First-principles data

Calculations on ZnAuZr2 (#123) with r²SCAN yield a density of states within about 0.4 eV of the Fermi level of 0.905 states/eV per atom. Calculations on ordered Zn0.5Hg0.5GeP1.5As0.5 (#1) with r²SCAN yield a transverse speed of sound in a polycrystal of 2.841 km/s and an elastic Debye temperature of 336.3 K. With r²SCAN, we obtain for the CuNi6Fe5 (010) surface (#65) (5.3 Å film) a work function of 4.69 eV. With r2SCANh, we obtain for hexagonal GST-147 (#164) (remark: doubtful) a computed widest gap near the Fermi level of 0.658 eV and a computed gap between filled and empty levels of 0.658 eV. When GeSb4Te7 (amorphous) is measured, the optical gap is 0.5 eV (film, optical transmission). Calculations on the BiCuBaAs (100) surface (#129) (8.7 Å film) with GGA-PBEsol yield a density of states within about 0.2 eV of the Fermi level of 0.397 states/eV per atom. With PET-OMAD-S (machine-learned potential), we obtain for Ta3Nb3Pt2 (R32) a volume of 16.9 Å³ per atom. Calculations on the ScYAs (101) surface (#129) (10.8 Å film) with r2SCAN+SOC yield a surface energy of 1.64 J/m². Calculations on Ni5Cu2 (#12) with GGA-PBEsol yield a net magnetic moment of 0.33 μB per atom. Calculations on Cu_Ir (next to 4 Ir and 8 Ta) in Ir4WTa3 (#47) (1 in 16) with HSE yield a substitution energy of 1.71 eV. Calculations on GaZn2Hf2 (#127) with GGA-PBEsol yield a formation energy of -0.31 eV per atom. Calculations on the (100) surface of Cu2In2Sb (C2/m) (12.9 Å film) with r²SCAN yield a density of states within about 0.2 eV of the Fermi level of 0.427 states/eV per atom. Calculations on Co_Ge in D03 Fe3Ge (1 in 8) with PET-OMat-S (machine-learned potential) yield a substitution energy of 0.56 eV.